DFT results

Within DFT (PBEsol), TiNbSi2 in P4/mmm is found to have a density of states within about 0.2 eV of the Fermi energy of 0.634 states/eV per atom and an average v_F of 3.736 10⁵ m/s. A nanosheet of PbTiSe3 was studied in rev-vdW-DF2, where its density of states within about 0.2 eV of the Fermi energy equals 0.400 states/eV per atom. full-Heusler VFe2Sn was studied in DFT (PBE) (remark: not the ground state), where its density of states within about 0.2 eV of the Fermi energy equals 1.054 states/eV per atom. Zr4TiN5 in R-3m, rhombohedral ((0001) in-plane biaxial strain of +1%) was studied in DFT (PBE), where its density of states within about 0.2 eV of the Fermi energy equals 0.352 states/eV per atom. A nanosheet of GeBi2S4 (in the unit cell of GeBi2Se4) was studied in DFT-LDA, where its density of states within about 0.2 eV of the Fermi energy equals 0.238 states/eV per atom. Au3Zn3As2 in Pmm2 was studied in rSCAN, where its density of states within about 0.2 eV of the Fermi energy equals 0.302 states/eV per atom. BaCuZrO4 in I4mm, tetragonal (at 2 GPa) was studied in DFT (PBE) (remark: doubtful), where its density of states within about 0.2 eV of the Fermi energy equals 0.113 states/eV per atom. Within DFT (PBEsol), Pd2GeSi in Pmc21 is found to have a density of states within about 0.2 eV of the Fermi energy of 0.282 states/eV per atom. Within DFT (PBEsol), TaW2 in I4/mmm, tetragonal is found to have a density of states within about 0.2 eV of the Fermi energy of 0.388 states/eV per atom and an average v_F of 8.139 10⁵ m/s. TaMoSSe3 in P3m1 (+1% biaxial strain in the (0001) plane, other dimensions held) was studied in PBE+D3(BJ), where its density of states within about 0.2 eV of the Fermi energy equals 0.443 states/eV per atom, its energy difference ΔE with respect to the unstrained lattice equals 2.611 meV per atom and its average in-plane stress (tensile positive) equals 2.214 GPa. Within r2SCAN meta-GGA, Ir2Si in P63/mmc, hexagonal (at 20 GPa) is found to have a density of states within about 0.2 eV of the Fermi energy of 0.425 states/eV per atom. LaNi2Ge2 in I4/mmm, tetragonal (-1% uniaxial strain parallel to [001]) was studied in DFT-LDA, where its density of states within about 0.2 eV of the Fermi energy equals 0.754 states/eV per atom. tetrataenite (NiFe) (initial space group Cmmm) was studied in DFT (PBE), where its density of states within about 0.2 eV of the Fermi energy equals 0.633 states/eV per atom, its average v_F equals 4.685 10⁵ m/s, its spin polarization P close to the Fermi level equals -45.23 %, its maximum local spin moment equals 2.639 μ_B and its energy relative to the P4mm phase equals -23.46 meV per atom. Experiment gives Fe0.5Ni0.5 (alloy, Fm-3m) an ordered moment of 2.6 μB (for Fe, neutron diffraction and magnetometry). Within DFT (PBEsol), Li2MgSb in P4/mmm, tetragonal (in the unit cell of Li2MgBi) is found to have a density of states within about 0.2 eV of the Fermi energy of 0.231 states/eV per atom and an average v_F of 8.031 10⁵ m/s. Ru (ruthenium metal) (biaxially strained by -2.4% in the (10-10) plane, cell otherwise fixed) was studied in PW91, where its density of states within about 0.2 eV of the Fermi energy equals 0.768 states/eV per atom, its average v_F equals 7.056 10⁵ m/s, its energy difference ΔE with respect to the unstrained lattice equals 41.28 meV per atom and its average in-plane stress (tensile positive) equals -21.48 GPa. TiCoSi in P-62m (+1% biaxial strain in the (0001) plane) was studied in DFT (PBE), where its density of states within about 0.2 eV of the Fermi energy equals 0.827 states/eV per atom, its energy difference ΔE with respect to the unstrained lattice equals 2.470 meV per atom and its average in-plane stress (tensile positive) equals 2.702 GPa.